{"formula": "tetragonal LiRbTe", "sg": "P4/nmm, tetragonal", "xc": "r²SCAN", "volume [Å³ per atom]": 32.6}
{"formula": "Pd8Zn", "sg": "I4/mmm", "xc": "GFN1-xTB (tight binding)", "volume [Å³ per atom]": 15.7}
{"formula": "tetragonal Pd2PtSc", "sg": "P4/mmm, tetragonal", "xc": "AM05", "volume [Å³ per atom]": 15.3}
{"formula": "monoclinic Cl4CuIn2", "sg": "C2/m, monoclinic", "xc": "r²SCAN+rVV10", "volume [Å³ per atom]": 23.9}
{"formula": "orthorhombic H4PdPtRb4", "sg": "Cmmm, orthorhombic", "xc": "optB88-vdW", "volume [Å³ per atom]": 23.2}
{"formula": "orthorhombic ordered Sn0.25Si0.75", "sg": "Pmmn, orthorhombic", "xc": "PET-OMat-S (machine-learned potential)", "volume [Å³ per atom]": 23.8}
{"formula": "Zr2PdSi2", "sg": "P4/mbm", "xc": "rSCAN", "volume [Å³ per atom]": 16.9}
{"formula": "monoclinic Ni6Sc4TiV", "sg": "C2/m, monoclinic", "case": "P = 5 GPa", "xc": "PBEsol", "volume [Å³ per atom]": 13.9}
{"formula": "triclinic F6K3Zn", "sg": "P-1, triclinic", "xc": "r²SCAN", "volume [Å³ per atom]": 16.3}
{"formula": "orthorhombic Al4N3Sb", "sg": "Pmm2, orthorhombic", "xc": "PBEsol", "volume [Å³ per atom]": 13.4}
{"formula": "rhombohedral Ni5Sn", "sg": "R32, rhombohedral", "xc": "HSE06", "volume [Å³ per atom]": 11.9}
{"formula": "tetragonal AgIn3Sb2Te2", "sg": "P-4m2, tetragonal", "xc": "PBEsol", "volume [Å³ per atom]": 33.9}
{"formula": "Pt3SiGe4", "sg": "R3m", "xc": "optB88-vdW", "volume [Å³ per atom]": 20.6}
{"formula": "Cu2InGaSe4", "sg": "I-4", "xc": "HISS+SOC", "volume [Å³ per atom]": 23.2}
{"formula": "OsGaIn", "sg": "I4mm", "xc": "r²SCAN", "volume [Å³ per atom]": 16.4}
{"formula": "rhombohedral ordered Sn0.4Ge0.2Si0.4", "sg": "R-3m, rhombohedral", "case": "under biaxial strain of -1.6% in the (0001) plane", "xc": "PET-MAD-S 1.6 (machine-learned potential)", "volume [Å³ per atom]": 25.6}
{"formula": "VW2MoSi8", "sg": "P4/mmm", "xc": "PET-OMat-S (machine-learned potential)", "volume [Å³ per atom]": 13.5}
{"formula": "orthorhombic GeSi2", "sg": "Imma, orthorhombic", "case": "P = 2 GPa", "xc": "PET-OMat-S (machine-learned potential)", "volume [Å³ per atom]": 20.9}
{"formula": "hexagonal Br2GaI", "sg": "P6_3/mmc, hexagonal", "case": "under biaxial strain of -0.5% in the (11-20) plane", "xc": "WC", "volume [Å³ per atom]": 39.4}
{"formula": "orthorhombic CoHf2P", "sg": "Amm2, orthorhombic", "xc": "PBEsol", "volume [Å³ per atom]": 15.6}
{"formula": "orthorhombic LaNaPbSeTe2", "sg": "Cmcm, orthorhombic", "xc": "r²SCAN", "volume [Å³ per atom]": 31.8}
{"formula": "trigonal Al3Ga2InSb6", "sg": "P3m1, trigonal", "case": "P = 2 GPa", "xc": "r²SCAN", "volume [Å³ per atom]": 29.1}
{"formula": "cubic BaMg", "sg": "Fd-3m, cubic", "xc": "r²SCAN", "volume [Å³ per atom]": 36.5}
{"formula": "triclinic Ag2In2Se5TeZn2", "sg": "P1, triclinic", "xc": "PET-OMat-S (machine-learned potential)", "volume [Å³ per atom]": 28.1}